According to HSE, polar orthorhombic (Pca21) ZrO2 with La on 3.12% of the cation sites, Sc on 3.12% of the cation sites and compensating vacancies on 1.56% of the O sites (stress-free, one quasi-random Zr30LaScO63 cell) (remark: not checked against measurements) has a direction-averaged optical permittivity of 4.64.